Compound  System  Method  Remark  Isotropic ¹⁷O hyperfine coupling [MHz]  Principal ¹⁷O hyperfine value (smallest in size) [MHz]  Principal ¹⁷O hyperfine value (middle in size) [MHz]  Principal ¹⁷O hyperfine value (largest in size) [MHz]
amorphous Ga-Zn oxide (Ga:Zn = 2:1)  O atom (neighbours Ga at 1.90 Å (which has 3 O), Zn at 1.99 Å (4 O), Ga at 2.14 Å (5 O), Zn at 2.15 Å (4 O); 5.56 Å from the defect) at an O vacancy holding one H (charge 0; as H on metal; the missing O was bonded to 2 Ga and 1 Zn; nearest metals Ga at 1.8 Å, Ga at 1.8 Å, Zn at 2.2 Å, Ga at 3.0 Å and Zn at 3.1 Å)  LAK on r2SCAN geometries  not checked against measurements; a learned potential made the glass; this form is never the stable one in HSE06  -49.5  -39.4  -39.5  -69.5
amorphous In-Ga oxide (In:Ga = 1:2)  O atom (neighbours Ga at 1.80 Å (which has 3 O), Ga at 1.85 Å (4 O), In at 2.25 Å (5 O); 5.47 Å from the defect) at an O vacancy holding one H (charge 0; as H on metal; the missing O was bonded to 2 In and 2 Ga; nearest metals Ga at 1.7 Å, Ga at 2.3 Å, In at 2.4 Å, In at 2.6 Å and Ga at 3.6 Å)  r2SCAN meta-GGA  not checked against measurements; a learned potential made the glass; it may ionize in a larger cell; this form is never the stable one in HSE06  -134  -117  -118  -168